First-principles data

Task: estimate the PBE result for a neutral germanium monovacancy (VGe) (site 3 of 7) in trigonal Sn₂Ge₇Si₃ in P3m1, No. 156 (36 atoms per supercell) (remark: doubtful: the moment doesn't fit the electron count, so bands are partly filled on this k-mesh).
Answer: calculated gap between filled and empty levels 0.000 eV

Task: estimate the r2SCAN+rVV10 result for lead on the aluminum site (PbAl) (3-fold site) in trigonal AlGaNP in P3m1, No. 156 (1 out of 8).
Answer: calculated gap between filled and empty levels 0.000 eV

Q: What does HSE06 give for carbon on the nitrogen site (CN) (site 1 of 6) in trigonal AlIn₂N₃ in P3m1, No. 156 (C doping level: 16.7%)?
A: The calculated gap between filled and empty levels is 0.000 eV.

Q: What does PBE give for cubic AlCuRu in F4̄3m, No. 216?
A: The calculated gap between filled and empty levels is 0.000 eV.

Task: estimate the PBEsol result for copper on the tin site (CuSn) in rhombohedral ordered SnS₀.₅Te₀.₅ in R3̄m, No. 166 (1 out of 14).
Answer: calculated gap between filled and empty levels 0.000 eV

Q: What does PBEsol give for tin on the indium site (SnIn) in CuPt-ordered In₀.₅Ga₀.₅Sb in R3m, No. 160 (1 out of 7)?
A: The calculated gap between filled and empty levels is 0.000 eV.

Task: estimate the HSE06 result for a neutral tin monovacancy (VSn) in hexagonal Sn₃Zn₂O₈ in P6₃mc, No. 186 (26 atoms per supercell).
Answer: calculated gap between filled and empty levels 1.138 eV, net spin moment of the cell 4 μB and largest spin moment on one atom 0.735 μB

Q: What does rev-vdW-DF2 give for a neutral Te vacancy (next to 3 Mo) in WMoTe4 in P-6m2 (24-atom cell)?
A: The calculated gap between filled and empty levels is 0.149 eV.

Q: What does revPBE give for sulfur on the oxygen site (SO) (site 4 of 6) in trigonal Zn₅CdO₆ in P3m1, No. 156 (1 out of 24)?
A: The calculated gap between filled and empty levels is 0.169 eV.

Task: estimate the PBE result for a neutral silicon monovacancy (VSi) (site 5 of 9) in monoclinic ordered Ge₀.₁Si₀.₉ in Cm, No. 8 (30 atoms per supercell).
Answer: calculated gap between filled and empty levels 0.000 eV

Task: estimate the PBE result for a neutral Si vacancy in hexagonal WSi2 in P6222 (27-atom cell).
Answer: calculated gap between filled and empty levels 0.000 eV

Q: What does PBE give for tetragonal ZnHgBa₂O₄ in P4/mmm, No. 123 (at a (001) biaxial strain of +2%, indices referred to the ordered structure's axes)?
A: The calculated gap between filled and empty levels is 0.064 eV.

Task: estimate the HSE06@PBE result for O substituting for F (site 4 of 4) in GaAl2F9 in Cmmm (1 in 18).
Answer: calculated gap between filled and empty levels 3.673 eV, net spin moment of the cell 1 μB and largest spin moment on one atom 0.507 μB

Task: estimate the PBE result for gallium on the tin site (GaSn) (4-fold site) in trigonal SnSi₂CGe₂ in P3m1, No. 156 (1 out of 6).
Answer: calculated gap between filled and empty levels 0.000 eV

Q: What does PBE give for indium on the silicon site (InSi) (site 2 of 3) in monoclinic ordered Sn₀.₂Si₀.₃Ge₀.₅ in Cm, No. 8 (1 out of 9)?
A: The calculated gap between filled and empty levels is 0.000 eV.

Task: estimate the r2SCAN+D4 result for monoclinic BiSb₃SeTe₅ in Cm, No. 8.
Answer: calculated gap between filled and empty levels 0.112 eV

Q: What does HSE06 give for As substituting for C in a sheet of C (1 in 32)?
A: The calculated gap between filled and empty levels is 0.950 eV and the largest spin moment on one atom is 0.118 μB.

Task: estimate the rSCAN result for magnesium on the indium site (MgIn) (next to 3 As and 1 Sb) in trigonal AlIn₂AsSb₂ in P3m1, No. 156 (Mg doping level: 25%).
Answer: calculated gap between filled and empty levels 0.000 eV

Q: What does HSE06 give for orthorhombic ordered GaAs₀.₅Sb₀.₅ in Pmm2, No. 25 (remark: doubtful: the step to a band edge, which was taken from another method's bands, may not hold here)?
A: The calculated gap between filled and empty levels is 0.000 eV.

Task: estimate the LDA result for trigonal ScYN₂ in P3m1, No. 156.
Answer: calculated gap between filled and empty levels 0.000 eV

Task: estimate the PBE result for a neutral Ge vacancy (next to 7 Co, 3 Ge and 3 Si) in Co2GeSi in P21 (32-atom cell) (remark: doubtful: the moment doesn't fit the electron count, so bands are partly filled on this k-mesh).
Answer: calculated gap between filled and empty levels 0.000 eV

Q: What does PBE+D3(BJ) give for Sb substituting for W (next to 3 S and 3 Te) in WMoS3Te in P3m1 (1 in 6)?
A: The calculated gap between filled and empty levels is 0.000 eV.

Q: What does r2SCAN0 give for a neutral phosphorus monovacancy (VP) in orthorhombic BPS₄ (boron thiophosphate) in I222, No. 23 (36-atom supercell at +2.4% (001) epitaxial strain)?
A: The calculated gap between filled and empty levels is 1.626 eV, the net spin moment of the cell is 1 μB and the largest spin moment on one atom is 0.168 μB.

Q: What does HSE06@PBE give for lutetium on the yttrium site (LuY) in tetragonal BiYO₄ in I4₁/amd, No. 141 (1 out of 4)?
A: The calculated gap between filled and empty levels is 2.499 eV.

Task: estimate the LDA result for a neutral antimony antisite on the yttrium site (SbY) in a sheet of GeYSbTe₄ (28 atoms per supercell).
Answer: calculated gap between filled and empty levels 0.000 eV

Q: What does SCAN give for a neutral sulfur monovacancy (VS) (site 2 of 3) in monoclinic ordered SnS₁.₂₅Se₀.₇₅ in Cm, No. 8 (24 atoms per supercell)?
A: The calculated gap between filled and empty levels is 0.049 eV.

Task: estimate the LDA result for Bi substituting for Ti in TiSnSe4 in P3m1 (1 in 4).
Answer: calculated gap between filled and empty levels 0.000 eV

Q: What does PBE give for trigonal SnZrHfSe₆ in P3m1, No. 156?
A: The calculated gap between filled and empty levels is 0.187 eV.

Task: estimate the PBEsol+D3 result for hexagonal sodium bismuthide in P6₃/mmc, No. 194.
Answer: calculated gap between filled and empty levels 0.000 eV

Task: estimate the WC result for Cl substituting for O (next to 1 Ga) in ZnTlGaO4 in R3m (1 in 16).
Answer: calculated gap between filled and empty levels 0.000 eV

Task: estimate the PW91 result for a neutral selenium monovacancy (VSe) (site 3 of 5) in trigonal Hg₃Cd₃Se₅Te in P3m1, No. 156 (36 atoms per supercell).
Answer: calculated gap between filled and empty levels 0.000 eV

Task: estimate the rev-vdW-DF2 result for In substituting for Ge (site 2 of 2) in Ge2SbAsTe5 in P3m1 (1 in 8).
Answer: calculated gap between filled and empty levels 0.000 eV